First-principles data

Crystal  Symmetry  Theory  Result
tetragonal SrNb2Pt2  I4/mmm  DFT (r2SCAN)  crystallographic density D_x 10.14 g/cc; mean nearest-neighbour (NN) spacing 2.803 angstrom; lattice constant a 4.307 angstrom; mean distance between the platinum site and the 5 closest atoms 2.676 angstrom
tetragonal Co4Pt  I4/m  hybrid DFT (HSE06)  cell volume per atom 12.9 Å³ per atom